Crystal & Symmetry & System & Method & Remark & Result & measured \\
\hline
YB6 (yttrium hexaboride) & Pm-3m & (110) facet, 5.8 Å thick film & r2SCAN meta-GGA & - & workfunction 5.16 eV & YB6 (Pm-3m): work function = 2.2 eV \\
Ta5Ti3Si8 & Cm & - & LAK & doubtful: it includes the strain energy of another functional's geometry & E_f -0.52 eV per atom & - \\
Y6ScAlN8 & R-3m & neutral Y vacancy (site 3 of 3), 48-atom cell & r2SCAN meta-GGA & - & average outward displacement of the defect's nearest neighbors 0.163 angstrom; maximum host-atom displacement Δr_max 0.323 angstrom & - \\
LaScRhSi2 & I-4m2 & - & DFT-LDA & doubtful: it includes the strain energy of another functional's geometry & E_f -0.93 eV per atom & - \\